Mo3Sb (space group Pm-3n), +3% biaxial strain in the (001) plane, other dimensions held; r²SCAN; average distance from each atom to its closest neighbor: 2.658 Å; shortest bond length from Sb to its first coordination sphere: 2.869 Å; longest Sb–X distance (X = first-shell neighbor): 2.930 Å